Computed values

Within PBE0-D3(BJ), gaseous Cr(CO)4 is found to have a shortest center-to-ligand Cr-C distance of 1.809 Å, a max. Cr-C bond length (central atom to ligand) of 1.890 Å, a partial charge on the central Cr from IAO population analysis of 0.43 e and an atoms-in-molecules (AIM) charge of the central Cr atom of 1.12 e.